DFT results

compound	symmetry	system	method	remark	result
orthorhombic ordered In0.4Ga0.2Al0.4Sb	Imm2	-	r2SCAN50	-	calculated smallest direct gap 2.852 eV
hexagonal LaIr3B2 (lanthanum iridium boride)	P6/mmm	-	GGA-PBEsol	-	lowest optical phonon at the zone centre (negative if imaginary) 88.28 cm⁻¹
Cs3RbCu2P2	Pm	-	r²SCAN	-	volume 32.2 Å³ per atom
TaVO5	P-1	-	r²SCAN	-	lowest optical phonon at the zone centre (negative if imaginary) 73.30 cm⁻¹
orthorhombic Ag1 Na2 O1 Rb1 S1	Pmn2_1	-	SevenNet-l3i5 (machine-learned potential)	doubtful: the cell and its end members may not have kept one structure	energy of mixing from RbNa2AgO2 and RbNa2AgS2 in the Pnnm structure 33.57 meV/atom
orthorhombic C1 Hf3 N3 Ta1	Pmm2	-	HSE	doubtful: the k-mesh, or the interpolation on it, may be too coarse	density of states within about 0.2 eV of the Fermi level 0.236 states/eV per atom
tetragonal Co-Ni-Ag compound Co2Ni3Ag	P4/mmm	under biaxial strain of +0.75% in the (001) plane	EAM (force field)	without LO-TO splitting	highest zone-center phonon frequency 295 cm⁻¹
monoclinic Ag-Au-Sn compound Ag4AuSn	C2	uniaxial strain ∥ [001]: -2.4%	PET-MAD-S 1.6 (machine-learned potential)	without LO-TO splitting	highest zone-center phonon frequency 160 cm⁻¹